| Compound | Space group | Method | Formation energy [eV per atom] |
|---|---|---|---|
| Ti6AlSiC4 | P-6m2 | PET-MAD-S 1.6 (machine-learned potential) | -0.95 |
| CsKAsH | P3m1 | r²SCAN | -0.43 |
| Hf-Ru-Pd compound Hf₂RuPd | P4/mmm | LDA | -0.70 |
| BeMg₃SeTe₂S | Cm | r²SCAN | -1.02 |